DFT results

second intermediate in the aqueous cleavage of the Si-O bond of SiF3-OAl(OH)3⁻ (a cluster model of a silicate of Al) by acid hydrolysis with H3O⁺, 3 further explicit waters, etchant at 1 mol/L, associative path; at this point: adduct; ωB97M-V/SMD//B3LYP-D4; Si-O Wiberg bond order (bond to the leaving group) 0.57; intrinsic atomic orbital charge on the central Si 2.02 e; intrinsic atomic orbital charge on the leaving O -0.88 e
the second transition state in the aqueous cleavage of the Si-O bond of Si(OSiH3)F2-OSiH3 (a cluster model of SiO2) by HF2⁻, 2 further explicit waters, etchant at 1 mol/L, associative path; at this point: Si-F forms and H transfer; ωB97M-V/SMD//B3LYP-D4; Si-O Wiberg bond order (bond to the leaving group) 0.61; intrinsic atomic orbital charge on the central Si 1.95 e; intrinsic atomic orbital charge on the leaving O -1.04 e; Si-F Wiberg bond order (forming bond) 0.22
the third intermediate in the aqueous cleavage of the Si-O bond of SiF3-OSi(OH)3 (a cluster model of SiO2) by water, 1 further explicit water, in pure water, associative path; at this point: adduct; ωB97M-V/SMD//B3LYP-D4; Si-O Wiberg bond order (bond to the leaving group) 0.39; intrinsic atomic orbital charge on the central Si 2.04 e; intrinsic atomic orbital charge on the leaving O -0.86 e
second intermediate in the aqueous cleavage of the Si-O bond of Si(OH)3-OAl(OH)2(H2O) (a cluster model of a silicate of Al) by HF with H3O⁺, 3 further explicit waters, etchant at 1 mol/L, its parts already together, associative path; at this point: adduct; ωB97M-V/SMD//B3LYP-D4; Si-O Wiberg bond order (bond to the leaving group) 0.47